Relaxed structures from a DFT study of the aqueous equilibrium [Mn(C2H8N2)(H2O)4]²⁺ + C2H8N2 ⇌ [Mn(C2H8N2)2(H2O)2]²⁺ + 2 H2O; ligand, in any protonation state: ethylenediamine

They can include metastable forms and fragments. Learned potentials proposed many of the starting structures.

A dissolved species (4 C, 20 H, 1 Mn, 4 N and 2 O atoms, charge +2, sextet), relaxed in B3LYP-D4 in a continuum of water:
31
pbc="F F F"
Mn 0.076 -0.498 0.241
N 0.803 -1.228 -1.779
C -0.006 -0.558 -2.819
C -1.475 -0.539 -2.41
N -1.631 0.146 -1.11
H 0.681 -2.242 -1.844
H 1.798 -1.054 -1.938
H 0.362 0.475 -2.921
H 0.098 -1.046 -3.803
H -1.839 -1.572 -2.295
H -2.073 -0.063 -3.204
H -2.558 -0.037 -0.721
H -1.578 1.159 -1.242
N -0.553 0.448 2.199
C 0.333 1.6 2.469
C 0.581 2.381 1.184
N 1.174 1.494 0.162
H -0.541 -0.202 2.987
H -1.522 0.768 2.115
H -0.083 2.272 3.237
H 1.289 1.208 2.853
H 1.219 3.254 1.398
H -0.377 2.758 0.791
H 2.166 1.345 0.361
H 1.135 1.935 -0.76
O 1.785 -1.579 1.297
O -1.077 -2.43 0.643
H -0.849 -2.906 1.458
H 2.163 -1.107 2.056
H 2.546 -1.815 0.744
H -2.045 -2.366 0.648

A dissolved species (4 C, 22 H, 1 Mn, 4 N and 3 O atoms, charge +2, sextet), relaxed in B3LYP-D4 in a continuum of water:
34
pbc="F F F"
Mn 0.423 -0.006 -0.271
N -1.214 -1.462 0.298
C -2.526 -1.1 0.887
C -3.521 -0.544 -0.124
N -3.189 0.811 -0.597
H -1.373 -2.073 -0.509
H -0.721 -2.053 0.973
H -2.989 -1.988 1.347
H -2.357 -0.368 1.693
H -4.518 -0.567 0.349
H -3.566 -1.213 -1
H -3.914 1.135 -1.241
H -3.205 1.466 0.19
N 2.044 -0.89 1.061
C 3.344 -0.303 0.671
C 3.183 1.186 0.39
N 2.172 1.396 -0.667
H 1.832 -0.651 2.033
H 2.092 -1.91 1.028
H 4.114 -0.452 1.446
H 3.687 -0.816 -0.241
H 2.832 1.699 1.3
H 4.161 1.62 0.122
H 2.572 1.172 -1.582
H 1.901 2.38 -0.711
O -0.847 0.929 -1.787
O 1.127 -1.444 -1.912
O -0.228 1.358 1.44
H 1.422 -2.323 -1.627
H 0.341 2.12 1.633
H -0.64 1.848 -2.015
H 0.484 -1.61 -2.62
H -1.13 1.714 1.405
H -1.795 0.937 -1.362

A dissolved species (4 C, 18 H, 1 Mn, 4 N and 1 O atoms, charge +2, sextet), relaxed in B3LYP-D4 in a continuum of water:
28
pbc="F F F"
Mn 0.263 -0.338 0.199
N 1.732 -0.089 -1.487
C 0.958 -0.083 -2.748
C -0.106 -1.173 -2.704
N -0.982 -0.972 -1.527
H 2.297 0.76 -1.412
H 2.397 -0.869 -1.492
H 0.477 0.903 -2.845
H 1.604 -0.229 -3.629
H 0.376 -2.158 -2.6
H -0.678 -1.177 -3.645
H -1.664 -0.232 -1.723
H -1.532 -1.814 -1.342
N -1.292 -0.485 1.82
C -1.199 0.74 2.644
C -0.997 1.954 1.744
N 0.211 1.765 0.91
H -1.202 -1.317 2.407
H -2.22 -0.545 1.39
H -0.335 0.63 3.318
H -2.095 0.886 3.27
H -0.933 2.867 2.357
H -1.86 2.063 1.069
H 1.051 1.95 1.465
H 0.227 2.444 0.145
O 1.549 -1.792 1.207
H 1.447 -1.925 2.163
H 2.507 -1.764 1.046

A dissolved species (4 C, 22 H, 1 Mn, 4 N and 3 O atoms, charge +2, sextet), relaxed in B3LYP-D4 in a continuum of water:
34
pbc="F F F"
Mn -0.024 0.551 0.151
N -0.609 -1.026 -1.432
C 0.196 -2.211 -1.792
C 1.484 -1.873 -2.525
N 2.508 -1.229 -1.661
H -1.518 -1.353 -1.095
H -0.821 -0.498 -2.284
H 0.423 -2.776 -0.875
H -0.375 -2.885 -2.453
H 1.288 -1.191 -3.366
H 1.912 -2.799 -2.932
H 2.208 -0.205 -1.299
H 3.391 -1.127 -2.174
N 0.108 1.976 1.946
C -0.903 1.592 2.949
C -2.209 1.219 2.258
N -1.975 0.126 1.292
H 1.04 1.994 2.366
H -0.07 2.928 1.616
H -0.518 0.721 3.503
H -1.09 2.394 3.683
H -2.965 0.951 3.015
H -2.593 2.087 1.699
H -2.787 0.013 0.682
H -1.874 -0.762 1.791
O 1.786 1.063 -0.749
O 1.04 -1.045 1.436
O -1.201 2.144 -1.045
H 2.712 -1.809 -0.839
H 1.735 1.727 -1.451
H 2.008 -1.032 1.372
H 0.791 -1.965 1.257
H -0.935 2.254 -1.972
H -2.166 2.046 -1.072

A dissolved species with 12 outer waters (4 C, 44 H, 1 Mn, 4 N and 14 O atoms, charge +2, sextet), relaxed in B3LYP-D4 in a continuum of water:
67
pbc="F F F"
Mn 0.068 1.406 -0.533
N 1.063 0.756 -2.473
C 0.412 1.475 -3.585
C -1.098 1.511 -3.374
N -1.421 2.158 -2.086
H 0.925 -0.252 -2.579
H 2.074 0.902 -2.487
H 0.807 2.504 -3.602
H 0.636 1.019 -4.564
H -1.487 0.482 -3.341
H -1.578 2.019 -4.226
H -2.382 1.939 -1.814
H -1.363 3.174 -2.178
N -0.785 2.232 1.407
C 0.131 3.287 1.885
C 0.534 4.192 0.725
N 1.171 3.4 -0.345
H -0.903 1.509 2.118
H -1.716 2.626 1.245
H -0.318 3.895 2.688
H 1.025 2.797 2.301
H 1.192 4.996 1.097
H -0.366 4.67 0.306
H 2.144 3.188 -0.105
H 1.199 3.932 -1.216
O 1.713 0.388 0.646
O -1.196 -0.448 -0.391
H -1.214 -0.892 0.499
H 2.516 0.967 0.622
H 1.994 -0.437 0.166
H -2.14 -0.234 -0.614
O 1.219 -0.911 2.967
H 1.405 -0.432 3.787
H 1.446 -0.3 2.22
O 4.239 -0.023 -1.738
H 5.109 -0.407 -1.921
H 3.697 -0.76 -1.373
O 2.498 -1.868 -0.634
H 1.68 -2.135 -1.115
H 2.516 -2.435 0.177
O 2.192 -3.282 1.721
H 1.932 -2.521 2.282
H 1.334 -3.662 1.421
O -3.711 0.365 -0.932
H -4.357 -0.294 -1.229
H -4.007 0.635 -0.024
O 0.023 -2.514 -1.656
H -0.501 -1.737 -1.335
H -0.262 -2.683 -2.566
O -4.373 1.065 1.611
H -3.824 1.806 1.91
H -4.077 0.288 2.153
O 3.93 1.9 0.183
H 4.185 1.25 -0.519
H 4.652 1.881 0.828
O -1.164 -1.786 1.95
H -0.919 -2.67 1.582
H -0.363 -1.472 2.433
O -0.263 -4.032 0.669
H -0.705 -4.911 0.614
H -0.221 -3.67 -0.243
O -3.616 -1.184 2.945
H -2.708 -1.445 2.646
H -3.56 -1.122 3.91
O -1.476 -6.515 0.643
H -2.435 -6.476 0.498
H -1.149 -7.106 -0.053
